First-principles data

crystal & system & theory & remark & infrared intensity (per cell, field normal to the surface) [km/mol] \\
\hline
low-cristobalite SiO₂(101) (single-silanol coverage: 4.9 nm⁻²) & band of the symmetric Si-C stretch of CH3 bonded to Si (mixed with the symmetric Si-O stretch of O bonded to two Si; one mode per cell) at the reacting site before the step O-SiMe3* + GaMe3 → O-GaMe2* + SiMe4 (earlier: SiMe3(NMe2) binds at O-H and loses NMe2 as HNMe2), simulation cell of 1.6 nm² & PBEsol & not checked against measurements; less sure, as it couples to atoms that were held & 4.9 \\